r2SCAN gives lambda-NdBO3 a K0 of 124 GPa.
HSE06 gives ReAlGe [No. 107] a calculated smallest direct gap of 1.12 eV.
r2SCAN gives Sc2TcAl [Fm-3m] a net spin moment of 0.0 μB per atom.
r2SCAN gives jadeite (NaAlSi2O6) [C2/c] (temperature: 300) a c-axis κ_lat at room temperature from first-principles Boltzmann transport (r²SCAN) of 12.03 W/m·K. In experiments on NaAlSi2O6 (C2/c), the thermal conductivity is 5.62 W/(m K) (jadeite, 298 K).
r2SCAN gives Li2CuVS4 [Pma2] a formation energy from the elements of -1.1 eV/atom.
r2SCAN with the coupling to phonons predicts that cubic CuSe2 has a r2SCAN electronic specific heat coefficient γ, including any spin-orbit correction of 6.56 mJ/(mol K²).
r2SCAN gives PtI2 [No. 64] an energy relative to competing phases of 29 meV/atom.
r2SCAN gives the (120) surface of SiP [P42/m] a γ_surf of 0.6 J/m2.